| Crystal | Space group | Theory | Result |
|---|---|---|---|
| Y3C4 | P4/mnc | r2SCAN meta-GGA | states at the Fermi level per eV per atom of its element (Y 4d) 0.29; states at the Fermi level per eV per atom of its element (C 2p) 0.13 |
| Ir2Pt | P-3m1 | r2SCAN meta-GGA | states at the Fermi level per eV per atom of its element (Ir 5d) 1.06; states at the Fermi level per eV per atom of its element (Pt 5d) 1.02 |